First-principles data

Mn2Fe2Co3 (Cm, monoclinic) was studied in HSE, where its density of states N(E) averaged over approximately EF ± 0.2 eV equals 0.252 states/eV per atom, its degree of spin polarisation around EF equals -10.87 % and its largest local spin magnetic moment μ_spin equals 3.571 μB.

vanadium dioxide (Fm-3m, cubic) was studied in vdW-DF2, where its density of states N(E) averaged over approximately EF ± 0.2 eV equals 0.786 states/eV per atom, its Fermi velocity averaged over the Fermi surface equals 1.225 10⁵ m/s, its degree of spin polarisation around EF equals 99.98 %, its modulus of rigidity (Hill average) equals 96.86 GPa, its Young's modulus E in the Hill approximation equals 255.4 GPa and its C11 equals 517.6 GPa.

ScTi4In5 (P4/mmm, tetragonal) was studied in GGA-PBEsol (remark: doubtful), where its density of states N(E) averaged over approximately EF ± 0.2 eV equals 0.794 states/eV per atom.

Within GGA-PBEsol, PuRh2Si2 (I4/mmm) (+2% biaxial strain in the (100) plane) (remark: not the ground state) is found to have a density of states N(E) averaged over approximately EF ± 0.2 eV of 1.616 states/eV per atom, a degree of spin polarisation around EF of 73.39 %, a largest local spin magnetic moment μ_spin of 5.033 μB, a strain energy per atom of 10.01 meV atom⁻¹ and a half-trace of the in-plane stress tensor (compression negative) of 4.866 GPa.

Within HISS+SOC, Sc2AuIn (P4/mmm, tetragonal) is found to have a density of states N(E) averaged over approximately EF ± 0.2 eV of 0.427 states/eV per atom and a Fermi velocity averaged over the Fermi surface of 5.730 10⁵ m/s.

Within r2SCAN-L, Sc5GaTe4 (I4/m, tetragonal) (under an applied pressure of 0.5 GPa) is found to have a density of states N(E) averaged over approximately EF ± 0.2 eV of 0.532 states/eV per atom.

Within HSE, HfSc2Pt2Ag3 (Amm2, orthorhombic) is found to have a density of states N(E) averaged over approximately EF ± 0.2 eV of 0.426 states/eV per atom.

K4IrS4 (C2/m, monoclinic) was studied in GGA-PBEsol (remark: not the ground state), where its density of states N(E) averaged over approximately EF ± 0.2 eV equals 0.450 states/eV per atom, its degree of spin polarisation around EF equals -86.74 %, its modulus of rigidity (Hill average) equals 10.07 GPa, its Young's modulus E in the Hill approximation equals 26.09 GPa, its largest local spin magnetic moment μ_spin equals 1.206 μB and its Poisson's ratio νH in the Hill approximation equals 0.295.

Within LAK, B2 PdIn (+3% biaxial strain parallel to (111), zero out-of-plane strain) is found to have a density of states N(E) averaged over approximately EF ± 0.2 eV of 0.376 states/eV per atom, a Fermi velocity averaged over the Fermi surface of 9.737 10⁵ m/s, a strain energy per atom of 19.61 meV atom⁻¹ and a half-trace of the in-plane stress tensor (compression negative) of 5.694 GPa.

AgZnTe2 (I-42d, tetragonal) (+3% axial strain along [110] at fixed cross-section) was studied in r²SCAN, where its density of states N(E) averaged over approximately EF ± 0.2 eV equals 0.672 states/eV per atom, its strain energy per atom equals 5.249 meV atom⁻¹ and its longitudinal stress in uniaxial tension (+) or compression (−) equals 1.954 GPa.

lead dioxide (I4_1/amd, tetragonal) (+3% biaxial strain parallel to (100), zero out-of-plane strain) was studied in WC, where its density of states N(E) averaged over approximately EF ± 0.2 eV equals 0.759 states/eV per atom, its strain energy per atom equals 20.03 meV atom⁻¹ and its half-trace of the in-plane stress tensor (compression negative) equals 5.610 GPa.

Sr2Co4CuSb3 (P-4m2, tetragonal) was studied in r²SCAN, where its density of states N(E) averaged over approximately EF ± 0.2 eV equals 0.569 states/eV per atom, its degree of spin polarisation around EF equals -23.95 % and its largest local spin magnetic moment μ_spin equals 1.546 μB.